Calculated properties

PBEsol predicts that ScC (Immm) has a net moment of 0.00 μB/atom.